Relaxed structures from a DFT study of these cases:
- an O vacancy with added H near the interface of monoclinic HfO2(001) on amorphous SiO2
- an O vacancy near the interface of monoclinic HfO2(001) on amorphous SiO2

They can include metastable forms and reference structures, such as a clean host or a free molecule. Learned potentials proposed many of the starting structures, and made any amorphous part.

A periodic cell (HHf50O177Si39, charge +3), relaxed in HSE06:
267
Lattice="11.4649 0 0 0.1224 11.5557 0 0 0 26.6217" pbc="T T T"
O 0.491 4.164 0.03
O 2.941 8.733 -0.002
O 10.492 1.857 0.075
O 3.444 11.402 0.138
O 5.724 7.127 0.152
O 7.944 9.044 0.168
O 6.066 4.295 0.306
O 1.364 6.805 0.306
O 2.76 2.376 0.485
O 0.616 9.333 0.488
O 9.65 5.292 0.599
O 7.436 0.305 0.693
Hf 3.558 6.857 0.845
Hf 5.639 11.526 0.788
Hf 10.014 9.082 0.964
Hf 0.764 2.282 1.202
Hf 7.725 4.542 1.219
Hf 9.114 0.85 1.414
Hf 4.685 3.278 1.401
Hf 2.396 10.159 1.535
Hf 0.125 5.631 1.604
Hf 6.885 8.059 1.675
O 1.181 0.366 1.78
O 8.273 2.735 1.797
O 3.645 5.066 1.755
O 5.808 9.711 1.839
O 10.631 7.408 2.009
O 5.444 1.528 2.376
O 7.716 6.21 2.437
O 10.11 10.721 2.394
O 0.899 3.818 2.528
O 3.238 8.385 2.486
O 10.805 1.792 2.731
O 8.569 8.69 2.706
O 6.279 4.061 2.811
O 3.882 11.006 2.766
O 1.611 6.294 2.906
O 3.507 2.917 3.206
O 5.697 7.505 3.246
O 8.142 0.607 3.308
O 10.341 5.17 3.259
O 1.262 9.796 3.285
Hf 0.201 0.048 3.658
Hf 7.135 2.34 3.688
Hf 2.583 4.673 3.736
Hf 9.495 6.997 3.717
Hf 4.796 9.365 3.715
Hf 3.944 1.114 4.037
Hf 1.734 7.976 4.138
Hf 8.646 10.341 4.107
Hf 10.847 3.388 4.163
Hf 6.278 5.708 4.157
O 1.925 0.832 4.414
O 6.623 9.996 4.433
O 8.844 3.093 4.497
O 4.3 5.385 4.514
O 11.204 7.626 4.571
O 5.843 1.347 5.027
O 10.528 10.591 5.048
O 1.291 3.673 5.114
O 8.183 5.969 5.09
O 3.618 8.285 5.13
O 11.141 1.502 5.338
O 4.351 10.744 5.34
O 6.586 3.814 5.376
O 8.929 8.42 5.357
O 2.055 6.107 5.457
O 3.582 2.085 5.91
O 8.253 11.313 5.921
O 10.488 4.396 5.984
O 5.926 6.699 5.973
O 1.352 8.969 5.981
Hf 1.578 1.768 6.296
Hf 8.469 4.094 6.339
Hf 6.249 10.99 6.285
Hf 3.914 6.396 6.383
Hf 10.824 8.657 6.355
Hf 9.881 0.457 6.711
Hf 5.317 2.779 6.72
Hf 0.757 5.092 6.816
Hf 7.672 7.397 6.772
Hf 3.096 9.691 6.757
O 2.098 11.462 7.045
O 8.939 2.268 7.125
O 6.678 9.162 7.101
O 4.378 4.58 7.16
O 11.261 6.861 7.215
O 6.196 1.074 7.654
O 1.651 3.374 7.735
O 8.537 5.7 7.741
O 10.867 10.318 7.659
O 3.981 7.991 7.773
O 4.762 10.564 7.929
O 0.079 1.334 7.96
O 7.003 3.655 7.993
O 9.324 8.241 8.01
O 2.435 5.946 8.079
O 8.824 0.133 8.52
O 4.297 2.468 8.559
O 2.074 9.372 8.636
O 11.181 4.739 8.69
O 6.625 7.064 8.666
Hf 7.893 1.909 8.902
Hf 5.636 8.842 8.934
Hf 1.071 11.152 8.888
Hf 3.33 4.225 8.956
Hf 10.187 6.539 9.045
Hf 4.668 0.62 9.298
Hf 9.355 9.872 9.348
Hf 0.154 2.895 9.4
Hf 7.073 5.234 9.422
Hf 2.427 7.565 9.488
O 2.675 0.382 9.64
O 7.355 9.622 9.686
O 9.629 2.498 9.883
O 5.057 4.923 9.89
O 0.46 7.227 9.858
O 11.258 10.113 10.218
O 6.552 0.895 10.258
O 2.055 3.181 10.335
O 8.949 5.363 10.33
O 7.321 3.325 10.544
O 4.39 7.753 10.466
O 5.069 10.222 10.514
O 0.46 0.999 10.557
O 2.783 5.607 10.679
O 9.612 7.951 10.696
O 8.949 11.004 11.121
O 4.308 1.6 11.153
O 11.311 3.713 11.409
O 2.079 8.486 11.387
O 6.682 6.138 11.484
Hf 7.005 10.569 11.538
Hf 2.316 1.181 11.575
Hf 9.229 3.682 11.598
Hf 4.686 5.968 11.648
Hf 11.464 8.347 11.673
Hf 10.598 0.066 11.84
Hf 6.112 2.281 11.805
Hf 1.661 4.509 11.958
Hf 3.879 9.355 11.979
O 2.878 10.988 12.173
O 7.37 8.847 12.321
Hf 8.265 7.159 12.368
O 4.968 3.903 12.535
O 0.565 6.066 12.581
O 10.982 9.94 12.691
O 9.615 1.686 12.819
O 7.158 0.762 12.869
O 9.513 5.168 12.939
O 2.549 2.899 13.008
O 5.403 10.581 13.022
O 7.659 3.163 13.071
O 0.669 0.731 13.211
O 4.27 7.65 13.214
O 3.169 5.469 13.295
O 10.239 7.531 13.277
Si 10.738 6.012 13.569
O 4.782 1.645 13.719
Si 8.228 1.752 13.655
Si 4.032 3.147 13.659
Si 5.026 0.055 14.237
O 1.491 9.899 14.225
Si 3.374 6.762 14.275
O 7.807 6.939 14.295
Si 0.738 11.334 14.511
O 1.966 7.431 14.687
O 11.12 5.427 15.032
O 3.856 11.028 14.955
O 4.155 3.728 15.138
O 10.684 11.052 15.083
O 8.177 1.616 15.27
O 6.133 0.11 15.397
Si 1.475 8.787 15.391
O 8.885 9.017 15.575
O 4.09 6.497 15.696
Si 8.272 7.507 15.709
O 1.477 0.31 15.806
O 11.439 8.671 15.927
Si 10.246 9.77 15.995
Si 2.892 10.962 16.232
Si 6.934 1.198 16.264
O 9.314 6.527 16.494
O 2.489 9.399 16.516
O 6.04 2.521 16.581
Si 4.69 3.397 16.629
Si 10.671 5.684 16.582
O 7.026 7.529 16.736
O 3.449 2.664 17.334
Si 4.149 6.196 17.285
O 0.36 6.524 17.336
O 5.02 4.794 17.417
O 3.517 0.032 17.509
O 10.495 4.327 17.503
O 10.105 10.274 17.506
O 7.307 0.551 17.692
O 2.752 5.93 18.035
Si 6.333 8.106 18.041
O 6.388 9.699 18.024
O 4.878 7.396 18.081
Si 3.099 1.399 18.267
O 1.538 1.286 18.58
Si 1.29 6.283 18.63
Si 7.09 10.943 18.791
H 6.34 4.715 18.958
Si 10.83 4.094 19.092
Si 10.05 10.416 19.097
O 10.727 0.18 19.526
O 0.598 5.072 19.462
O 7.05 7.64 19.454
O 8.482 10.531 19.502
O 3.987 1.576 19.587
O 1.367 7.548 19.604
O 11.191 2.664 19.686
Si 0.443 1.233 19.761
O 6.799 4.997 19.775
O 10.752 9.154 19.828
O 9.433 4.402 19.893
O 6.027 11.362 19.924
O 1.774 9.981 20.413
Si 0.723 8.742 20.46
Si 6.788 6.569 20.579
Si 4.766 0.667 20.663
Si 8.16 4.492 20.796
O 1.217 0.884 21.155
O 8.028 5.98 21.458
O 5.515 6.783 21.516
Si 2.175 11.086 21.539
O 3.778 11.362 21.476
O 5.566 1.689 21.601
O 7.714 3.257 21.719
O 0.52 8.347 22.025
O 5.424 4.282 22.127
Si 6.223 2.907 22.368
Si 5.099 5.747 22.717
O 1.7 10.481 22.98
O 3.542 5.822 23.052
Si 0.706 9.232 23.367
O 6.123 2.501 23.936
O 10.749 9.761 23.901
O 5.906 5.962 24.1
O 10.178 0.686 24.286
O 11.245 3.003 24.397
O 1.56 4.89 24.351
Si 3.127 5.177 24.491
O 8.279 10.424 24.453
O 3.577 1.401 24.594
O 1.282 8.327 24.584
O 6.791 8.276 24.62
O 4.032 3.861 24.795
O 10.444 5.444 24.773
Si 9.823 10.758 24.752
Si 4.811 2.449 24.891
Si 0.208 4.417 25.052
Si 11.101 1.621 25.18
Si 6.49 6.853 25.297
Si 7.219 9.643 25.392
O 1.14 1.107 25.658
O 7.894 6.106 25.75
O 3.506 6.193 25.653
O 5.925 10.498 25.735
Si 9.537 6.221 25.867
Si 2.766 1.143 25.976
O 10.073 7.701 26.052
Si 1.433 8.262 26.177
O 5.202 1.939 26.398
O 9.995 10.776 26.369

A periodic cell (HHf50O177Si39, charge +2, net moment 1 μB), relaxed in HSE06:
267
Lattice="11.4649 0 0 0.1224 11.5557 0 0 0 26.6217" pbc="T T T"
O 0.507 4.084 0.048
O 10.483 1.827 0.098
O 2.878 8.649 0.072
O 7.92 8.823 0.067
O 3.443 11.33 0.096
O 1.205 6.729 0.204
O 6.133 4.158 0.31
O 2.776 2.309 0.505
O 9.576 5.301 0.474
O 0.581 9.293 0.509
O 7.451 0.245 0.608
Hf 5.685 11.396 0.629
O 5.465 7.013 0.711
Hf 3.558 6.778 0.868
Hf 9.979 9.011 0.939
Hf 0.769 2.233 1.213
Hf 7.735 4.489 1.25
Hf 9.11 0.794 1.397
Hf 4.7 3.194 1.382
Hf 2.389 10.093 1.548
Hf 0.103 5.592 1.565
O 3.586 4.922 1.748
Hf 6.799 8.008 1.654
O 1.18 0.315 1.78
O 8.282 2.683 1.816
O 5.807 9.734 1.864
O 10.598 7.349 1.986
O 5.441 1.453 2.357
O 10.107 10.694 2.389
O 0.878 3.778 2.537
O 7.714 6.175 2.458
O 3.251 8.34 2.559
O 10.8 1.75 2.73
O 8.59 8.676 2.695
O 6.273 4.023 2.829
O 3.813 10.956 2.807
O 1.602 6.263 2.852
O 3.511 2.858 3.222
O 10.28 5.113 3.202
O 8.121 0.561 3.278
O 1.227 9.738 3.281
O 5.856 7.584 3.471
Hf 0.31 11.554 3.638
Hf 7.114 2.287 3.672
Hf 2.589 4.626 3.68
Hf 9.46 6.97 3.683
Hf 4.799 9.344 3.737
Hf 3.938 1.056 4.019
Hf 10.826 3.359 4.138
Hf 1.735 7.929 4.126
Hf 8.634 10.302 4.079
Hf 6.278 5.697 4.158
O 1.905 0.798 4.416
O 6.618 10.043 4.446
O 8.822 3.046 4.507
O 4.284 5.401 4.483
O 11.186 7.577 4.563
O 5.825 1.318 5.035
O 10.514 10.553 5.046
O 1.271 3.64 5.105
O 8.178 5.94 5.111
O 3.608 8.252 5.167
O 11.118 1.475 5.327
O 6.568 3.782 5.389
O 2.031 6.079 5.432
O 8.905 8.393 5.352
O 4.339 10.71 5.365
O 3.566 2.044 5.917
O 10.466 4.403 5.95
O 8.249 11.304 5.918
O 5.92 6.599 6.049
O 1.337 8.953 5.966
Hf 1.562 1.748 6.264
Hf 8.448 4.075 6.322
Hf 10.809 8.642 6.319
Hf 6.248 10.978 6.277
Hf 3.896 6.373 6.367
Hf 9.867 0.441 6.686
Hf 5.29 2.757 6.707
Hf 0.735 5.075 6.776
Hf 7.658 7.369 6.765
Hf 3.08 9.657 6.755
O 2.085 11.437 7.044
O 8.94 2.263 7.133
O 4.319 4.538 7.144
O 6.654 9.13 7.093
O 11.273 6.866 7.236
O 6.18 1.065 7.66
O 1.623 3.373 7.726
O 10.846 10.302 7.653
O 8.527 5.678 7.771
O 3.961 7.965 7.786
O 0.069 1.32 7.939
O 4.748 10.543 7.944
O 6.985 3.648 7.998
O 9.311 8.225 7.999
O 2.405 5.934 8.064
O 8.8 0.125 8.5
O 4.278 2.45 8.571
O 11.122 4.722 8.643
O 2.022 9.33 8.64
O 6.625 7.06 8.695
Hf 7.88 1.9 8.887
Hf 3.287 4.2 8.943
Hf 5.617 8.826 8.922
Hf 1.058 11.145 8.855
Hf 10.185 6.534 9.026
Hf 4.67 0.605 9.289
Hf 9.323 9.87 9.313
Hf 0.127 2.894 9.365
Hf 7.064 5.227 9.415
Hf 2.403 7.519 9.478
O 2.673 0.325 9.642
O 7.337 9.617 9.678
O 9.605 2.469 9.893
O 5.039 4.931 9.865
O 0.44 7.143 9.95
O 11.23 10.131 10.215
O 6.547 0.884 10.258
O 2.027 3.117 10.317
O 8.926 5.436 10.41
O 4.344 7.745 10.449
O 0.436 0.99 10.525
O 7.313 3.334 10.544
O 5.078 10.208 10.529
O 2.729 5.583 10.653
O 9.59 8.009 10.668
O 8.918 11.028 11.086
O 4.3 1.577 11.152
O 11.266 3.796 11.303
O 2.042 8.492 11.403
Hf 2.297 1.176 11.529
O 6.675 6.151 11.517
Hf 9.209 3.685 11.597
Hf 4.672 5.971 11.595
Hf 11.44 8.478 11.619
Hf 7.012 10.516 11.556
Hf 10.545 0.11 11.812
Hf 6.11 2.254 11.785
Hf 1.623 4.451 11.989
Hf 3.852 9.384 11.957
O 2.869 11.01 12.216
Hf 8.376 7.096 12.276
O 7.447 8.796 12.309
O 4.956 3.885 12.512
O 10.853 9.988 12.714
O 9.587 1.722 12.811
O 7.157 0.731 12.88
O 2.557 2.869 12.975
O 9.427 5.062 13.045
O 7.59 3.142 13.071
O 10.576 7.244 13.058
O 5.4 10.557 13.059
O 0.638 0.808 13.155
O 3.183 5.558 13.164
O 4.248 7.75 13.197
O 0.606 5.194 13.445
Si 4.034 3.112 13.614
O 4.779 1.629 13.731
Si 8.198 1.755 13.654
Si 10.647 5.784 13.846
Si 3.279 6.843 14.143
O 1.437 10.022 14.192
Si 5.022 0.042 14.263
O 8.19 7.045 14.284
Si 0.719 11.467 14.489
O 1.891 7.538 14.587
O 3.866 11.039 15.029
O 4.098 3.747 15.089
O 10.676 11.21 15.083
O 8.171 1.653 15.273
Si 1.383 8.88 15.319
O 6.119 0.165 15.431
O 10.553 5.523 15.448
O 3.957 6.476 15.556
O 8.806 9.281 15.609
Si 8.236 7.746 15.708
O 1.482 0.444 15.764
O 11.335 8.752 15.821
Si 10.227 9.934 15.999
Si 6.931 1.264 16.272
O 6.742 7.761 16.342
Si 2.828 11.035 16.25
O 6.035 2.621 16.541
O 2.358 9.479 16.493
Si 4.643 3.398 16.55
O 9.071 6.968 16.887
Si 10.323 5.958 16.994
Si 3.947 6.417 17.136
O 4.907 4.941 17.296
O 3.461 2.731 17.364
O 0.178 6.73 17.532
O 10.222 10.428 17.518
O 3.379 0.098 17.573
O 7.281 0.668 17.721
O 4.665 7.673 17.802
Si 6.207 8.229 17.776
O 2.628 6.058 17.933
O 6.467 9.79 17.903
O 10.101 4.769 18.121
H 5.379 4.984 18.204
Si 3.086 1.491 18.348
O 1.537 1.554 18.71
Si 1.244 6.46 18.704
Si 7.107 10.995 18.771
O 6.84 7.502 19.087
Si 10.109 10.585 19.11
O 8.521 10.628 19.464
O 10.731 0.381 19.554
O 4.087 1.649 19.586
Si 10.788 4.416 19.59
O 0.728 5.236 19.614
O 1.482 7.758 19.603
O 10.852 9.352 19.85
Si 0.414 1.458 19.876
O 11.121 2.872 19.86
Si 6.251 6.213 19.855
O 5.965 11.27 19.868
O 7.438 5.24 20.263
Si 0.825 8.939 20.478
O 1.871 10.184 20.453
Si 4.885 0.738 20.666
O 9.867 4.834 20.858
O 5.25 6.544 21.081
O 1.214 1.047 21.242
O 5.958 1.653 21.438
Si 8.413 4.938 21.531
O 3.712 0.039 21.562
Si 2.23 11.276 21.613
O 5.256 4.061 21.919
O 0.622 8.491 22.02
O 7.817 3.555 22.186
Si 6.319 2.919 22.357
Si 4.991 5.588 22.385
O 8.342 6.206 22.554
O 3.53 5.725 22.995
O 1.746 10.617 23.028
Si 0.771 9.336 23.395
O 6.013 5.925 23.579
Si 7.421 6.635 23.847
O 6.071 2.386 23.868
O 10.788 9.81 23.904
O 7.139 8.185 24.167
O 10.144 0.691 24.314
O 11.228 2.98 24.412
O 1.728 4.634 24.365
Si 3.239 5.144 24.494
O 8.291 10.41 24.464
O 3.52 1.428 24.582
O 1.334 8.405 24.586
O 10.731 5.502 24.737
Si 9.819 10.755 24.771
Si 4.816 2.405 24.872
O 4.202 3.885 24.854
Si 0.337 4.349 25.056
Si 11.087 1.608 25.201
O 8.149 6.016 25.153
Si 7.28 9.406 25.245
O 3.479 6.216 25.621
O 1.124 1.083 25.683
Si 9.659 6.201 25.718
O 5.949 10.192 25.669
Si 2.76 1.099 25.979
O 10.125 7.701 25.987
Si 1.378 8.213 26.183
O 5.207 1.827 26.354
O 9.977 10.743 26.389

A periodic cell (HHf50O177Si39, charge +1), relaxed in HSE06:
267
Lattice="11.4649 0 0 0.1224 11.5557 0 0 0 26.6217" pbc="T T T"
O 0.532 4.081 0.044
O 10.491 1.831 0.094
O 2.881 8.645 0.078
O 7.936 8.827 0.081
O 3.449 11.322 0.091
O 1.193 6.737 0.203
O 6.139 4.148 0.3
O 2.784 2.297 0.505
O 9.627 5.295 0.508
O 0.59 9.302 0.505
O 7.459 0.247 0.604
Hf 5.693 11.396 0.623
O 5.454 7.008 0.743
Hf 3.543 6.777 0.907
Hf 9.991 9.016 0.946
Hf 0.778 2.233 1.208
Hf 7.742 4.494 1.233
Hf 9.118 0.798 1.391
Hf 4.706 3.188 1.368
Hf 2.395 10.094 1.545
Hf 0.117 5.591 1.568
Hf 6.805 8.008 1.654
O 1.184 0.314 1.776
O 8.291 2.69 1.803
O 3.592 4.906 1.75
O 5.816 9.736 1.863
O 10.616 7.357 1.994
O 5.451 1.454 2.348
O 7.728 6.176 2.449
O 10.114 10.698 2.386
O 0.889 3.779 2.534
O 3.26 8.35 2.563
O 10.807 1.752 2.724
O 8.598 8.678 2.697
O 6.286 4.028 2.816
O 1.639 6.27 2.836
O 3.822 10.959 2.8
O 3.523 2.854 3.223
O 10.305 5.121 3.216
O 8.131 0.566 3.272
O 1.232 9.739 3.279
O 5.874 7.59 3.48
Hf 0.193 0.001 3.636
Hf 7.119 2.291 3.664
Hf 2.599 4.62 3.68
Hf 9.469 6.972 3.683
Hf 4.808 9.347 3.735
Hf 3.945 1.054 4.017
Hf 10.833 3.358 4.137
Hf 1.742 7.931 4.127
Hf 8.64 10.305 4.076
Hf 6.287 5.696 4.154
O 1.911 0.8 4.408
O 6.625 10.05 4.438
O 8.828 3.05 4.496
O 4.292 5.403 4.472
O 11.196 7.573 4.562
O 5.833 1.319 5.025
O 10.52 10.553 5.041
O 1.278 3.637 5.1
O 8.185 5.939 5.105
O 3.615 8.251 5.162
O 11.123 1.472 5.32
O 8.912 8.391 5.349
O 6.573 3.781 5.379
O 2.037 6.075 5.422
O 4.345 10.71 5.358
O 3.57 2.035 5.913
O 8.254 11.3 5.912
O 10.47 4.393 5.95
O 5.925 6.588 6.046
O 1.341 8.947 5.963
Hf 1.565 1.743 6.263
Hf 8.451 4.071 6.321
Hf 10.813 8.634 6.32
Hf 6.253 10.973 6.274
Hf 3.901 6.368 6.363
Hf 9.871 0.437 6.685
Hf 5.295 2.755 6.701
Hf 0.739 5.07 6.776
Hf 7.662 7.363 6.763
Hf 3.084 9.653 6.752
O 2.081 11.428 7.029
O 8.938 2.257 7.122
O 4.317 4.531 7.13
O 6.655 9.123 7.081
O 11.275 6.86 7.231
O 6.181 1.058 7.648
O 10.847 10.294 7.646
O 1.623 3.365 7.715
O 8.53 5.671 7.763
O 3.964 7.957 7.775
O 0.069 1.312 7.929
O 4.749 10.534 7.931
O 6.986 3.642 7.989
O 9.313 8.217 7.993
O 2.407 5.927 8.053
O 8.803 0.119 8.492
O 4.285 2.449 8.559
O 11.125 4.716 8.636
O 2.026 9.323 8.63
O 6.633 7.056 8.688
Hf 1.055 11.135 8.85
Hf 7.879 1.894 8.884
Hf 3.29 4.197 8.941
Hf 5.617 8.817 8.917
Hf 10.181 6.526 9.029
Hf 4.667 0.6 9.277
Hf 9.324 9.862 9.312
Hf 0.124 2.889 9.361
Hf 7.06 5.222 9.42
Hf 2.402 7.511 9.476
O 2.668 0.327 9.612
O 7.337 9.611 9.663
O 9.602 2.462 9.88
O 5.038 4.933 9.85
O 0.439 7.131 9.942
O 6.546 0.876 10.241
O 11.233 10.119 10.207
O 2.023 3.113 10.3
O 8.928 5.422 10.4
O 4.345 7.739 10.432
O 0.43 0.979 10.511
O 7.31 3.324 10.533
O 5.077 10.2 10.513
O 2.73 5.575 10.639
O 9.59 8 10.66
O 4.294 1.56 11.124
O 8.916 11.02 11.072
O 11.26 3.781 11.293
O 2.04 8.479 11.384
Hf 2.292 1.165 11.516
O 6.674 6.135 11.514
Hf 7.007 10.509 11.547
Hf 9.202 3.671 11.596
Hf 4.662 5.96 11.607
Hf 11.439 8.46 11.621
Hf 10.543 0.097 11.807
Hf 6.1 2.239 11.778
Hf 3.856 9.366 11.945
Hf 1.624 4.439 11.988
O 2.856 10.989 12.174
Hf 8.37 7.088 12.294
O 7.44 8.788 12.292
O 4.937 3.869 12.48
O 10.83 9.967 12.698
O 9.579 1.712 12.795
O 7.159 0.712 12.854
O 2.552 2.842 12.938
O 9.411 5.048 13.043
O 10.568 7.218 13.042
O 5.387 10.537 13.041
O 0.631 0.804 13.137
O 7.582 3.124 13.055
O 3.158 5.547 13.143
O 4.248 7.708 13.153
O 0.587 5.16 13.439
Si 8.191 1.738 13.645
Si 4.026 3.085 13.599
O 4.788 1.604 13.673
Si 10.635 5.763 13.849
Si 3.261 6.833 14.135
Si 5.017 0.029 14.247
O 1.425 10.037 14.162
O 8.192 7.059 14.29
O 1.858 7.563 14.481
Si 0.714 11.475 14.483
O 4.056 3.7 15.05
O 3.846 11.057 15.004
O 10.666 11.215 15.059
O 8.163 1.63 15.256
Si 1.378 8.879 15.278
O 6.128 0.133 15.393
O 10.539 5.509 15.445
O 3.891 6.528 15.55
O 8.803 9.294 15.599
Si 8.234 7.757 15.726
O 1.471 0.448 15.755
O 11.329 8.751 15.779
Si 10.227 9.935 15.982
Si 6.898 1.262 16.249
Si 2.819 11.033 16.238
O 6.756 7.769 16.365
O 5.999 2.594 16.468
Si 4.643 3.469 16.547
O 2.347 9.475 16.451
O 9.103 6.993 16.884
Si 10.334 5.962 16.996
Si 4.017 6.292 17.137
O 4.908 4.922 17.18
O 3.454 2.709 17.308
O 0.206 6.714 17.508
O 10.254 10.425 17.5
O 3.353 0.081 17.569
O 7.259 0.653 17.692
O 4.641 7.645 17.753
Si 6.162 8.207 17.794
O 2.651 6.022 17.937
O 6.41 9.784 17.906
O 10.098 4.78 18.125
Si 3.073 1.507 18.304
O 1.519 1.562 18.681
Si 1.282 6.441 18.68
Si 7.083 10.984 18.746
O 6.775 7.524 19.127
Si 10.104 10.586 19.091
H 5.196 5.494 19.257
O 8.513 10.617 19.421
O 10.715 0.389 19.537
O 4.053 1.646 19.563
Si 10.783 4.432 19.596
O 0.722 5.247 19.616
O 1.476 7.752 19.585
Si 0.404 1.467 19.849
O 10.847 9.361 19.846
O 11.111 2.882 19.86
O 5.981 11.304 19.876
Si 6.179 6.279 19.974
O 7.432 5.333 20.309
O 1.869 10.177 20.439
Si 0.824 8.931 20.457
Si 4.867 0.762 20.641
O 9.863 4.846 20.869
O 1.203 1.044 21.217
O 5.897 1.713 21.425
O 5.435 6.742 21.356
O 3.706 0.046 21.548
Si 8.401 4.96 21.533
Si 2.226 11.279 21.585
O 5.265 4.154 21.95
O 0.623 8.491 22.009
O 7.811 3.556 22.164
Si 6.298 2.968 22.338
Si 5.05 5.667 22.499
O 8.353 6.16 22.649
O 1.744 10.624 23.011
O 3.563 5.784 23.062
Si 0.779 9.338 23.377
O 6.029 5.847 23.77
O 6.057 2.415 23.853
Si 7.431 6.593 23.927
O 10.798 9.808 23.905
O 7.156 8.155 24.205
O 10.147 0.69 24.314
O 11.241 2.978 24.409
O 1.727 4.652 24.351
Si 3.24 5.152 24.523
O 8.3 10.399 24.467
O 3.522 1.419 24.576
O 1.345 8.415 24.58
O 10.733 5.497 24.75
Si 9.828 10.75 24.768
Si 4.814 2.406 24.863
O 4.17 3.873 24.896
Si 0.347 4.349 25.053
Si 11.095 1.606 25.196
O 8.158 6.011 25.259
Si 7.293 9.395 25.252
O 1.129 1.079 25.682
O 3.462 6.2 25.675
O 5.961 10.182 25.674
Si 9.688 6.201 25.753
Si 2.766 1.092 25.973
O 10.146 7.706 25.997
Si 1.383 8.218 26.176
O 5.212 1.816 26.343
O 9.984 10.746 26.389
